Task: estimate the r2SCAN+rVV10 with HSE06 band edges result for a Si-for-vanadium substitution (Si_V) in shcherbinaite (vanadium pentoxide).
Answer: (+1/+2) double donor level above the valence band 1.25 eV and (+1/+2) double donor level below the conduction band 2.01 eV

Q: What does HSE06 give for the Sn vacancy (V_Sn) in 4H-tin disulfide (remark: further charges may be stable)?
A: The (0/+2) transition level above the valence band is 0.94 eV and the (0/+2) transition level below the conduction band is 1.21 eV.

Task: estimate the r2SCAN with HSE06 band edges result for a Gd-for-Tl substitution (Gd_Tl) in TlTaS₃ (Pnma) (remark: further charges may be stable; 4f levels left out).
Answer: (+1/+2) double donor level above the valence band 1.07 eV and (0/+1) donor level above the valence band 1.09 eV

Task: estimate the HSE06 result for a S-on-Bi antisite defect (S_Bi) in Bi₂Se₂S (R3m) (3a site at (0, 0, 0.2)).
Answer: (-1/+1) transition level above the valence band 0.58 eV and (-1/+1) transition level below the conduction band 0.53 eV

Q: What does r2SCAN with HSE06 band edges give for a Nb-for-Hf substitution (Nb_Hf) in Bi₆HfO₈(PO₄)₂ (C2) (remark: further charges may be stable)?
A: The (0/+1) donor level above the valence band is 3.49 eV, the (0/+1) donor level below the conduction band is 0.63 eV, the (-3/0) transition level above the valence band is 3.99 eV and the (-3/0) transition level below the conduction band is 0.12 eV.

Q: What does HSE06 give for interstitial Au in half-Heusler ScAuSn (F-43m)?
A: The (-1/0) acceptor level above the valence band is 0.06 eV and the (-1/0) acceptor level below the conduction band is 0.24 eV.

Q: What does DD-RSH-CAM give for a S-for-F substitution (S_F) in AgBiF₄ (P4/mmm)?
A: The (0/+1) donor level above the valence band is 2.67 eV and the (0/+1) donor level below the conduction band is 3.43 eV.

Task: estimate the HSE06 result for the Be vacancy (V_Be) in Ag₂BeGeSe₄ (I-4).
Answer: (-2/-1) double acceptor level above the valence band 0.61 eV and (-2/-1) double acceptor level below the conduction band 1.08 eV

Q: What does DD-RSH-CAM give for Te on Sb's site in ScSbSe3 (R3m)?
A: The (-3/+1) transition level above the valence band is 0.29 eV and the (-3/+1) transition level below the conduction band is 0.97 eV.

Q: What does DD-RSH-CAM give for a Ti-for-La substitution (Ti_La) in LaHPo (P-6m2)?
A: The (0/+1) donor level above the valence band is 0.85 eV, the (0/+1) donor level below the conduction band is 1.46 eV, the (-1/0) acceptor level above the valence band is 1.54 eV and the (-1/0) acceptor level below the conduction band is 0.77 eV.

Q: What does DD-RSH-CAM give for Sb vacancy in cubic K3Sb (Fm-3m)?
A: The (+2/+3) triple donor level above the valence band is 0.07 eV, the (+2/+3) triple donor level below the conduction band is 1.76 eV, the (+1/+2) double donor level above the valence band is 0.88 eV, the (+1/+2) double donor level below the conduction band is 0.96 eV, the (0/+1) donor level above the valence band is 1.83 eV and the (0/+1) donor level below the conduction band is 0.01 eV.

Q: What does HSE06 give for a vacancy–Ti defect pair (V_O–Ti_Zr) in monoclinic zirconia?
A: The (+2/+3) triple donor level above the valence band is 0.27 eV.

Q: What does DD-RSH-CAM give for a Cl-for-S substitution (Cl_S) in TlGeS₂ (Pnma) (on the 4c site with fractional coordinates (0.01, 0.25, 0.92))?
A: The (-1/+1) transition level above the valence band is 1.51 eV and the (-1/+1) transition level below the conduction band is 0.80 eV.

Task: estimate the r2SCAN with HSE06 band edges result for a vanadium-for-Al substitution in BABF (P-62c).
Answer: (+1/+2) double donor level above the valence band 1.99 eV, (+1/+2) double donor level below the conduction band 6.32 eV, (0/+1) donor level above the valence band 3.52 eV, (0/+1) donor level below the conduction band 4.79 eV, (-1/0) acceptor level above the valence band 5.79 eV and (-1/0) acceptor level below the conduction band 2.52 eV

Task: estimate the HSE06 result for Si on Be's site in Cu2BeSiTe4 (I-42m).
Answer: (+1/+2) double donor level above the valence band 0.07 eV, (+1/+2) double donor level below the conduction band 0.75 eV, (0/+1) donor level above the valence band 0.27 eV and (0/+1) donor level below the conduction band 0.54 eV

Task: estimate the HSE06 result for Ag in an interstitial position (Agᵢ) in melt-quenched amorphous O-Sn (33.3 at.% Sn, balance O) (mean value for the sites sampled) (remark: this method failed its lab check; a learned potential made the glass).
Answer: (+2/+3) triple donor level above the valence band 1.29 eV, (+2/+3) triple donor level below the conduction band 1.01 eV, (+1/+3) transition level above the valence band 1.21 eV and (+1/+3) transition level below the conduction band 1.10 eV